First-principles data

Crystal & Case & Functional & Remark & Length of the shortest copper–oxygen bond [Å] & Longest Cu–O bond [Å] \\
\hline
pristine Cu2O (111) facet & surface Cu atom (bonded to 2 O; 0.6 Å below the adsorbate-free surface's top heavy atom) beside reacted 1,3-dimethylimidazol-2-ylidene (turned into C5H8N2O (with O from the slab, with no bond to the surface)), coverage 0.81 per nm² & r2SCAN+rVV10 & another termination may be more stable; the surface is metastable, as it has a lower form; includes a rearrangement of the slab; other products may be lower & 1.86 & 1.87 \\